Computed values

At the r²SCAN level, Be at the Σ5 (310)[001] symmetric tilt grain boundary in fcc Cu (substituting on the most open Cu site, one solute atom per 0.81 nm²) (remark: this method missed its lab check) shows a solute binding energy relative to a substitutional site in bulk Cu, negative if bound of 0.42 eV.